DFT results

Calculations on a wurtzite Ga0.67Sc0.33N(0001) thin film sandwiched between CoAl(110) electrodes under short-circuit conditions (8 cation planes thick, ordered alloy with zigzag chains of the rarer cation, CsCl-type CoAl strained to fit the film, abrupt single-domain model, at the interface that the polarization points toward) with r2SCAN+rVV10 (remark: not checked against measurements; the electrode is strained by up to 6.6%) yield an areal density of contacts between gallium in the film and cobalt in the electrode of 7.0 per nm², a shortest contact distance between film Ga and electrode Co atoms of 2.45 angstrom, an average Ga–Co contact length (Ga in the film, Co in the electrode) of 2.64 angstrom, an areal density of contacts between scandium in the film and cobalt in the electrode of 3.5 per nm², a shortest contact distance between film Sc and electrode Co atoms of 2.61 angstrom and an average Sc–Co contact length (Sc in the film, Co in the electrode) of 2.82 angstrom.